Computed values

With r2SCAN, we obtain for Hf₃CN₂ (space group Immm) an adsorption energy of F by r2SCAN of -2.473 eV.
With r2SCAN, we obtain for CuNb2CS2 (space group P3m1) a formation energy of -0.9 eV per atom.
With r2SCAN+rVV10, we obtain for Al2Te2Se (space group Imm2) a formation energy of -0.7 eV per atom.
Calculations on Li₂Co₃NbO₈ (space group P6₃mc) with r2SCAN+rVV10 yield a density of 5.29 g/cm³, an energy above competing phases of 34 meV/atom and a cohesive energy of 5.40 eV/atom.
Calculations on normal spinel Mg2TiO4 (space group Fd-3m) with HSE06 yield a theoretical least direct gap of 6.30 eV.
Calculations on YPt₅As (001) (space group P4/mmm) with r2SCAN yield a surface energy of 1.0 J/m².
Calculations on CoB (space group Pnma) (element: B, hole: whole) with r2SCAN, with a whole hole yield a first inflection of the B K edge with a whole hole of 189.0 eV, a first peak of the B K edge with a whole hole of 189.6 eV, a cross-section at the first peak of the B K edge with a whole hole of 2.445 Mb and a tallest peak of the B K edge with a whole hole of 195.8 eV.
Calculations on Pb₄MnSn₁₁Te₁₆ (space group Cm) with r2SCAN+rVV10 yield a volume of 32 Å³ per atom.
Calculations on InSb with QSGW with the vertex yield a band gap by QSGW with the vertex of 0.30 eV and a least direct gap by QSGW with the vertex of 0.30 eV. In the lab, InSb (F-43m) shows a band gap of 0.18 eV (cubic, 300 K) and a band gap of 0.17 eV (298 K).
With r2SCAN, we obtain for NdMg₅Ni (space group Cmcm) a density of 3.53 g/cm³, an energy above competing phases of 7 meV/atom and a states at Fermi level of 0.39 per eV per atom.
Calculations on LiBeP (space group P4/nmm) with r2SCAN yield a formation energy of -0.7 eV per atom.
With r2SCAN+rVV10, we obtain for CsNd₂Ag₃Te₅ (011) (space group Cmcm) a surface energy of 0.5 J/m².
Calculations on Sc₂GeSe (101̄4) (space group R3̄m) with RPBE (remark: on (10−14), O next to Sc, H to Ge and Sc) yield a barrier to splitting gaseous H2O in RPBE of 0.01 eV, a barrier to splitting adsorbed H2O in RPBE of 0.60 eV, a transition-state energy for splitting H2O in RPBE of 0.01 eV and an energy of H2O's fragments side by side in RPBE of -0.65 eV.
Calculations on ErHgIn₂ (space group Cmcm) with r2SCAN+rVV10 (remark: 4f moments left out) yield a magnetic moment of 0.0 μB per atom.
With r2SCAN+rVV10, we obtain for PbTb₅Te₄ (space group I4/m) a density of 8.51 g/cm³, an energy above competing phases of 7 meV/atom and a states at Fermi level of 0.41 per eV per atom.
With r2SCAN, we obtain for SrAlSi₅O₂N₇ (space group P1) a volume of 12 Å³ per atom.
Calculations on Ti₄ZnAl₁₁ (001) (space group P4mm) with r2SCAN yield a surface energy of 1.6 J/m².
Calculations on La₂GaN (space group Cmcm) with r2SCAN yield a magnetic moment of 0.0 μB per atom.
With r2SCAN+rVV10, we obtain for Bi₃SbTe₆ (space group R3̄m) an energy of the cheapest swap of two unlike atoms of -0.01 eV.
With r2SCAN+rVV10, we obtain for Na₂ZnCl₂F₂ (space group I4/mmm) a formation energy of -2.3 eV per atom.
With r2SCAN, we obtain for the (001) surface of CoOs (space group Pmma) a surface energy of 2.7 J/m².
Calculations on Ag2HgGeSe4 (space group I-4) with r2SCAN yield a formation energy of -0.3 eV per atom.
Calculations on AgCuZrTe₃ (space group C2/m) (temperature: 300) with r2SCAN+rVV10 yield a lattice thermal conductivity in its best direction at 300 K by the Boltzmann equation in r2SCAN of 1.69 W/(m K), a mean lattice thermal conductivity with one isotope of each element at 300 K by the Boltzmann equation in r2SCAN of 1.30 W/(m K), a share of the heat-carrying phonons' scattering that is by four-phonon collisions at 300 K by the Boltzmann equation in r2SCAN of 16.0 %, a free path beyond which half of the heat is carried at 300 K by the Boltzmann equation in r2SCAN of 45.1 nm, a lattice thermal conductivity along a at 300 K by the Boltzmann equation in r2SCAN of 1.31 W/(m K) and a lattice thermal conductivity along b at 300 K by the Boltzmann equation in r2SCAN of 1.69 W/(m K).
With r2SCAN, we obtain for Ca₃Ni₂In₃ (201̄) (space group C2/m) (without spin polarization) a work function of 3.0 eV.
Calculations on Hf₃Si (space group Cmcm) (without spin polarization) with r2SCAN yield a density of 11.73 g/cm³, a cohesive energy of 6.45 eV/atom and a states at Fermi level of 0.707 per eV per atom.
Calculations on RbNaPrNbO5 (space group P4/nmm) with HSE06 (remark: 4f levels left out) yield a theoretical band gap of 4.9 eV.
With HSE06, we obtain for CaMg₂N₂ (space group P3̄m1) a formation energy of -0.8 eV per atom.
With r2SCAN, we obtain for the (010) surface of YCo3 (space group Cmcm) a surface energy of 1.6 J/m².
With r2SCAN, against HSE06's band edges, we obtain for the Mgᵢ defect in La₃Al₅O₁₂ garnet a defect's deepest level, from the nearer band edge of 0.93 eV.
With r2SCAN, we obtain for NiGaCrO₄ (space group P4₁22) a magnetic moment of 0.0 μB per atom.
Calculations on CuInTe2 (space group I-42d) with an optimally tuned hybrid with spin-orbit coupling yield a theoretical band gap of 0.9 eV. In the lab, it shows a band gap of 0.98 eV (chalcopyrite).
With r2SCAN, we obtain for YTaGe (space group P4/nmm) a magnetic moment of 0.2 μB per atom.